Computed values

ScCo2ZnGe2 [P-3m1] / DFT-PBEsol / ΔEf -0.47 eV per atom
Sc2AgSn [Fm-3m] / PET-OMat-S (machine-learned potential) / ΔEf -0.48 eV per atom